First-principles data

NaH5P2O6 (Cc, no. 9) by r2SCAN => shear modulus of elasticity 14 GPa, Young's modulus of elasticity 36 GPa
Li2B2Se5 (Cmcm, no. 63), gap: HSE06, wavelength: 589, thickness: 500 by r2SCAN with independent particles and HSE06's gap, at long wavelengths => zero-frequency IPA refractive index n(0) 2.28, IPA birefringence Δn(0) in the static limit 0.499
NaHgSb (P63mc) by r2SCAN => V/N 26.2 Å³ per atom
Sr5Mn2N6 (C2/c, no. 15) by r2SCAN => calculated Eg^dir 0.54 eV, calculated Eg^SOC 0.43 eV
Rb2Pb2O3 (I213, no. 199), (100)-oriented surface by r2SCAN+rVV10 => E_surf 0.53 J/m^2
tellurium disulfide (TeS2) (R-3m, no. 166) by r2SCAN+rVV10 => calculated offset of the lowest direct gap above the band gap Eg in a free-standing single layer 0.72 eV, monolayer ionization potential 6.21 eV, vacuum potential step across an isolated monolayer 0.00 eV, calculated bulk-to-monolayer band-gap widening 0.28 eV, total magnetic moment per area of an isolated single layer 0 μB per nm²
Fe5B2 (Cmmm) by r2SCAN => V/N 9.7 Å³ per atom
Li2Ca2Ta3O10 (I4/mmm, no. 139) by r2SCAN => shear modulus of elasticity 75 GPa, Young's modulus of elasticity 190 GPa
PbSnTe2 (R-3m, no. 166) by HSE06 with spin-orbit coupling => difference between the direct and fundamental band gaps (HSE06+SOC) 0.00 eV, decrease in the HSE06 bandgap on including SOC 0.59 eV
CsDyCdSe3 (Cmcm), (110) surface by r2SCAN+rVV10 => E_surf 0.54 J/m^2
Ca2Al3Si (R-3m, no. 166) by r2SCAN => shear modulus of elasticity 50 GPa, Young's modulus of elasticity 119 GPa
FeCoSi (Pnma, no. 62), (210)-oriented surface by r2SCAN => work function 4.68 eV